Simulation summary

crystal & symmetry & method & conduction-band effective mass [m_e] \\
\hline
triclinic Rb$_3$LuBr$_4$Cl$_2$ & P$\bar{1}$ & r2SCAN & 0.41 \\